DFT results

GaO4P (I-4)
functional: BLYP
bulk modulus: 27 GPa

cubic I3PbRb (Pm-3m)
functional: SevenNet-l3i5 (machine-learned potential)
formation energy: -1.06 eV/atom